Computed values

Compound & Space group & System & Method & Remark & Result & expt. \\
\hline
Nb3B4 & Immm & (015) surface & DFT (r2SCAN) & - & work function φ 4.49 eV & Nb3B4 (Immm): work function 3.89 eV (298 K) \\
La₃CuO & Cmcm & - & DFT (r2SCAN) & the magnetic order is undecided & maximum local magnetic moment 0.06 Bohr magnetons; μ_0M_s 0.06 T; absolute spin polarisation at the Fermi level 3 % & - \\
Rb₄B₉S₉ & P-1 & - & DFT (r2SCAN) & - & ρ 2.43 g/cm^3; formation energy with respect to competing phases -47 meV per atom; E_coh 4.76 eV per atom & - \\
Hf₂ON₂(1-31) slab & P1 & - & DFT (r2SCAN) & - & surface energy per unit area 1.51 J m⁻² & - \\
beta-tungsten monoboride(150) slab & Cmcm & - & DFT (r2SCAN) & - & surface energy per unit area 2.79 J m⁻² & - \\
MgSeO4 & Cmcm & - & hybrid DFT (HSE06) & - & calculated energy band gap 5.31 eV & - \\
FeCo₄(100) slab & I4/m & - & DFT (r2SCAN) & - & work function φ 4.31 eV & - \\
beta-Si3N4 & P63/m & interstitial Ga & DFT (r2SCAN) & - & binding energy for single-Ga insertion -5.20 eV; relaxation volume Ω_rel of an interstitial gallium atom 5.1 Å3; Δμ_tot of the cell upon incorporation of a single Ga atom 1 Bohr magnetons & - \\
Mg₂ZnSe₂S & Cmc2₁ & - & DD-r2SCANH with spin-orbit coupling & - & calculated energy band gap 4.36 eV & - \\
ordered InAs₀.₇₅P₀.₂₅ & Pmm2 & Mg at an interstitial site (Mgᵢ) & r2SCAN+rVV10 & may include the filling of a band & binding energy for single-Mg insertion -1.63 eV; voltage for inserting one magnesium atom -0.81 V & - \\
Cu₂GeTeSe₂(010) slab & Imm2 & - & r2SCAN+rVV10 & - & work function φ 4.51 eV & - \\
akermanite dicalcium magnesium disilicate & - & - & r2SCAN+rVV10 & - & enthalpy of formation -3.26 eV per atom & formation enthalpy -3863 kJ/mol (akermanite, 298 K) \\
Si19Te8 & R3c & N on Si's site & the study of a defect (r2SCAN, against HSE06's band edges) & - & energy of formation of the defect with the Fermi energy at the gap centre, in the growth limit that favours it 3.23 eV & - \\
Sr₂ZnAsP & Pmmn & - & r2SCAN+rVV10 & - & enthalpy of formation -1.12 eV per atom & - \\
tetradymite (Bi₁₄Te₁₃S₈) & - & - & HSE06+D3 & - & calculated energy band gap 0.59 eV & - \\
δ-tungstic oxide(100) slab & - & - & DFT (r2SCAN) & - & surface energy per unit area 1.00 J m⁻² & - \\